KBa2CrMo2O9 in P-3m1 by SCAN => crystallographic density Dx 6.21 g/cm^3, DOS at the Fermi level 0.12 per eV per atom
Cs2TlPbF6 in Fm-3m, no. 225 by G0W0 from r²SCAN => G0W0 band narrowing at the Fermi level (r2SCAN starting point) 0.00 %, G0W0 occupied bandwidth (r2SCAN starting point) 0.48 eV, Z(EF) from r2SCAN-based G0W0 0.51
CaHfAs2 in R-3m, no. 166 by r2SCAN => magnetization M 0.00 Bohr magnetons per atom
PbYBiZrO6 in P-1, no. 2 by HSE06 => calculated bandgap energy 3.25 eV